Calculated properties

A hafnium dopant on an yttrium site (Hf_{Y}) (site 2 of 2) in hexagonal YHBrI (P-6m2, hexagonal) (1 of 8 replaced) was studied in HSE06+D3(BJ), where its substitutional energy equals 3.39 eV.
Within PET-MAD-S 1.6 (machine-learned potential), a tantalum dopant on a niobium site (Ta_{Nb}) in tetragonal Zr3NbCu2 (P4/mmm, tetragonal) (1 of 4 replaced) (remark: doubtful: it relaxed to a cell whose proportions differ from the given one's by over 8%) is found to have a substitutional energy of 0.09 eV.
Within r²SCAN, a hafnium dopant on a titanium site (Hf_{Ti}) in tetragonal ZrTi2Pt9 (P4/mmm, tetragonal) (1 of 4 replaced) is found to have a substitutional energy of -0.87 eV.
A titanium dopant on a manganese site (Ti_{Mn}) (site 2 of 4) in monoclinic Mn4PAs3 (Pm, monoclinic) (1 of 16 replaced) was studied in MACE-MPA-0 (machine-learned potential), where its substitutional energy equals -0.82 eV.